Compound	Space group	Case	Method	Remark	Result
CsPbBrCl2 perovskite	P4/mmm	-	DFT (PBEsol)	-	hole mass (harmonic mean over directions) 0.153 m_e
AgGaSeS	I212121	-3% biaxial strain in the (001) plane, other dimensions held	GLLB-SC	-	hole mass (harmonic mean over directions) 0.463 m_e
Ca2ScNbO6	P4/mmm	-	r2SCAN+rVV10	doubtful	hole mass (harmonic mean over directions) 1.380 m_e
CaSnCl4	P4/nmm	under an applied pressure of 1 GPa	GLLB-SC	-	hole mass (harmonic mean over directions) 1.835 m_e
GeHfO4	P-6m2	-	DFT (PBE)	doubtful	hole mass (harmonic mean over directions) 2.826 m_e
GeBiSb3S7	P3m1	-	rev-vdW-DF2	-	hole mass (harmonic mean over directions) 0.395 m_e
arsenic telluride	-	two-dimensional crystal, +4.8% in-plane biaxial strain	DFT (r2SCAN)	-	hole mass (harmonic mean over directions) 0.566 m_e; energy relative to the unstrained cell 23.96 meV/atom; mean in-plane stress, positive in tension 1.691 N/m
tetragonal BaTiO3	P4mm	-	DFT (LDA)	doubtful	hole mass (harmonic mean over directions) 1.221 m_e
W4S7Se	P3m1	-2% [11-20] uniaxial strain	DFT (r2SCAN)	-	hole mass (harmonic mean over directions) 0.906 m_e
Li2TaNbO6	P4/mmm	-	DFT (PBEsol)	doubtful	hole mass (harmonic mean over directions) 1.696 m_e
CsCrS2	R-3m	-	DFT (PBE)	-	hole mass (harmonic mean over directions) 1.455 m_e; largest spin moment on one atom 2.978 μB
InGa7Se7S	P3m1	[1-100], [0001] shear strain component = +1.5%	DFT (LDA)	-	hole mass (harmonic mean over directions) 0.244 m_e
Sn3SiO8	R-3	-	SCAN	doubtful	hole mass (harmonic mean over directions) 2.077 m_e
HfTi3O8	P2/m	-1.5% biaxial strain in the (001) plane	DFT (PBEsol)	-	hole mass (harmonic mean over directions) 2.995 m_e; energy relative to the unstrained cell 4.929 meV/atom; mean in-plane stress, positive in tension -4.636 GPa
In3P2As	Imm2	-	PBE+D3(BJ)	-	hole mass (harmonic mean over directions) 0.072 m_e
AlB3N4	Imm2	under an applied pressure of 3 GPa	DFT (r2SCAN)	doubtful	hole mass (harmonic mean over directions) 1.085 m_e